Calculated properties

Compound	Symmetry	Theory	Result
orthorhombic Ca₂Ni₃Si₂	Pmma, No. 51	DFT (r2SCAN)	mean net atomic charge of Ca from Bader analysis 1.35 e; mean net atomic charge of Ni from Bader analysis -0.58 e; mean net atomic charge of Si from Bader analysis -0.49 e
monoclinic CuPdZr₂F₁₁	C2/m, No. 12	DFT (r2SCAN)	mean net atomic charge of Cu from Bader analysis 1.05 e; mean net atomic charge of Pd from Bader analysis 1.27 e; mean net atomic charge of Zr from Bader analysis 2.89 e; mean net atomic charge of F from Bader analysis -0.74 e
columbite-type nickel metavanadate	Pbcn, No. 60	r2SCAN+U	mean net atomic charge of Ni from Bader analysis 1.44 e; mean net atomic charge of V from Bader analysis 2.36 e; mean net atomic charge of O from Bader analysis -1.03 e
rhombohedral La₂MgMnO₆	R3̄, No. 148	r2SCAN+U	mean net atomic charge of La from Bader analysis 2.15 e; mean net atomic charge of Mg from Bader analysis 1.75 e; mean net atomic charge of Mn from Bader analysis 2.00 e; mean net atomic charge of O from Bader analysis -1.34 e
Ca2SeS	R-3m	DFT (r2SCAN)	mean net atomic charge of Ca from Bader analysis 1.51 e; mean net atomic charge of Se from Bader analysis -1.49 e; mean net atomic charge of S from Bader analysis -1.53 e
tetragonal BYNO	I4/m, No. 87	DFT (r2SCAN)	mean net atomic charge of Ba from Bader analysis 1.58 e; mean net atomic charge of Y from Bader analysis 2.21 e; mean net atomic charge of Nb from Bader analysis 2.87 e; mean net atomic charge of O from Bader analysis -1.37 e
tetragonal Sr₂Cu₃InSn₄	P4̄m2, No. 115	DFT (r2SCAN)	mean net atomic charge of Sr from Bader analysis 1.39 e; mean net atomic charge of Cu from Bader analysis -0.37 e; mean net atomic charge of In from Bader analysis 0.06 e; mean net atomic charge of Sn from Bader analysis -0.43 e
hexagonal MgPt₂Zn₃	P6/mmm, No. 191	DFT (r2SCAN)	mean net atomic charge of Mg from Bader analysis 1.61 e; mean net atomic charge of Pt from Bader analysis -1.33 e; mean net atomic charge of Zn from Bader analysis 0.35 e
U2VS6	P21/c	DFT (r2SCAN)	mean net atomic charge of U from Bader analysis 2.15 e; mean net atomic charge of V from Bader analysis 1.55 e; mean net atomic charge of S from Bader analysis -0.98 e
Ba2RhPd3Sb4	P-4m2	DFT (r2SCAN)	mean net atomic charge of Ba from Bader analysis 1.30 e; mean net atomic charge of Rh from Bader analysis -0.59 e; mean net atomic charge of Pd from Bader analysis -0.62 e; mean net atomic charge of Sb from Bader analysis -0.04 e
cubic UNi₂In	Fm3̄m, No. 225	DFT (r2SCAN)	mean net atomic charge of U from Bader analysis 1.27 e; mean net atomic charge of Ni from Bader analysis -0.66 e; mean net atomic charge of In from Bader analysis 0.04 e
tetragonal Sr₂CuAu₃As₄	P4̄m2, No. 115	DFT (r2SCAN)	mean net atomic charge of Sr from Bader analysis 1.47 e; mean net atomic charge of Cu from Bader analysis 0.19 e; mean net atomic charge of Au from Bader analysis -0.57 e; mean net atomic charge of As from Bader analysis -0.35 e
monoclinic praseodymium aluminum borate	C2/c, No. 15	DFT (r2SCAN)	mean net atomic charge of Pr from Bader analysis 2.30 e; mean net atomic charge of Al from Bader analysis 2.61 e; mean net atomic charge of B from Bader analysis 2.43 e; mean net atomic charge of O from Bader analysis -1.65 e
LaNi2GeAs	P4/nmm	DFT (r2SCAN)	mean net atomic charge of La from Bader analysis 1.54 e; mean net atomic charge of Ni from Bader analysis -0.26 e; mean net atomic charge of Ge from Bader analysis -0.23 e; mean net atomic charge of As from Bader analysis -0.79 e
LaPt3Sn	P4mm	DFT (r2SCAN)	mean net atomic charge of La from Bader analysis 1.64 e; mean net atomic charge of Pt from Bader analysis -0.77 e; mean net atomic charge of Sn from Bader analysis 0.67 e
triclinic CsPb₂HgBr₈	P1̄, No. 2	r2SCAN+rVV10	mean net atomic charge of Cs from Bader analysis 0.86 e; mean net atomic charge of Pb from Bader analysis 1.22 e; mean net atomic charge of Hg from Bader analysis 0.74 e; mean net atomic charge of Br from Bader analysis -0.51 e
monoclinic NaLiScF₅	C2/c, No. 15	DFT (r2SCAN)	mean net atomic charge of Na from Bader analysis 0.92 e; mean net atomic charge of Li from Bader analysis 0.91 e; mean net atomic charge of Sc from Bader analysis 2.25 e; mean net atomic charge of F from Bader analysis -0.82 e
La2Rh4Sb3Te	P-4m2	DFT (r2SCAN)	mean net atomic charge of La from Bader analysis 1.60 e; mean net atomic charge of Rh from Bader analysis -0.76 e; mean net atomic charge of Sb from Bader analysis -0.01 e; mean net atomic charge of Te from Bader analysis -0.11 e
orthorhombic K₂EuNb₅O₁₅	Pbam, No. 55	DFT (r2SCAN)	mean net atomic charge of K from Bader analysis 0.88 e; mean net atomic charge of Eu from Bader analysis 2.11 e; mean net atomic charge of Nb from Bader analysis 2.91 e; mean net atomic charge of O from Bader analysis -1.23 e
rhombohedral C₆H₁₂PN₃	R3m, No. 160	r2SCAN+rVV10	mean net atomic charge of C from Bader analysis 0.24 e; mean net atomic charge of H from Bader analysis 0.04 e; mean net atomic charge of P from Bader analysis 1.33 e; mean net atomic charge of N from Bader analysis -1.07 e
monoclinic C₇H₁₂N₂O₆	P2₁, No. 4	r2SCAN+rVV10	mean net atomic charge of C from Bader analysis 0.76 e; mean net atomic charge of H from Bader analysis 0.39 e; mean net atomic charge of O from Bader analysis -1.25 e; mean net atomic charge of N from Bader analysis -1.26 e
orthorhombic Yb₄Cu₂Sn₅	Pmmn, No. 59	DFT (r2SCAN)	mean net atomic charge of Yb from Bader analysis 1.36 e; mean net atomic charge of Cu from Bader analysis -0.54 e; mean net atomic charge of Sn from Bader analysis -0.87 e
tetragonal Mo₄Mn	I4/m, No. 87	DFT (r2SCAN)	mean net atomic charge of Mo from Bader analysis -0.05 e; mean net atomic charge of Mn from Bader analysis 0.20 e
Li3CeS3	R-3	DFT (r2SCAN)	mean net atomic charge of Li from Bader analysis 0.88 e; mean net atomic charge of Ce from Bader analysis 1.87 e; mean net atomic charge of S from Bader analysis -1.51 e
Ag9Zn2In	P4/mmm	DFT (r2SCAN)	mean net atomic charge of Ag from Bader analysis -0.12 e; mean net atomic charge of Zn from Bader analysis 0.32 e; mean net atomic charge of In from Bader analysis 0.44 e
hexagonal La₃CuAl₃Sn₂	P6̄2m, No. 189	DFT (r2SCAN)	mean net atomic charge of La from Bader analysis 1.33 e; mean net atomic charge of Cu from Bader analysis -1.14 e; mean net atomic charge of Al from Bader analysis 0.03 e; mean net atomic charge of Sn from Bader analysis -1.47 e
tetragonal LaMg₄Ir₂	P4₂/mnm, No. 136	DFT (r2SCAN)	mean net atomic charge of La from Bader analysis 1.47 e; mean net atomic charge of Mg from Bader analysis 1.42 e; mean net atomic charge of Ir from Bader analysis -3.57 e
FrCoTaO2F4	C2	r2SCAN+U	mean net atomic charge of Fr from Bader analysis 0.95 e; mean net atomic charge of Co from Bader analysis 1.55 e; mean net atomic charge of Ta from Bader analysis 3.08 e; mean net atomic charge of O from Bader analysis -1.22 e; mean net atomic charge of F from Bader analysis -0.79 e
tetragonal YScPtAg	P4mm, No. 99	DFT (r2SCAN)	mean net atomic charge of Y from Bader analysis 1.66 e; mean net atomic charge of Sc from Bader analysis 1.62 e; mean net atomic charge of Pt from Bader analysis -1.96 e; mean net atomic charge of Ag from Bader analysis -1.33 e
orthorhombic TiNi₂Cu	Pmmn, No. 59	DFT (r2SCAN)	mean net atomic charge of Ti from Bader analysis 1.44 e; mean net atomic charge of Ni from Bader analysis -0.55 e; mean net atomic charge of Cu from Bader analysis -0.35 e
triclinic C₁₅H₁₉AuClN₃O	P1̄, No. 2	r2SCAN+rVV10	mean net atomic charge of N from Bader analysis -1.00 e; mean net atomic charge of H from Bader analysis 0.07 e; mean net atomic charge of Au from Bader analysis 0.24 e; mean net atomic charge of C from Bader analysis 0.21 e; mean net atomic charge of O from Bader analysis -1.18 e; mean net atomic charge of Cl from Bader analysis -0.57 e
monoclinic C₈H₁₃N₃O₅	P2₁, No. 4	r2SCAN+rVV10	mean net atomic charge of C from Bader analysis 0.83 e; mean net atomic charge of H from Bader analysis 0.19 e; mean net atomic charge of O from Bader analysis -1.21 e; mean net atomic charge of N from Bader analysis -1.02 e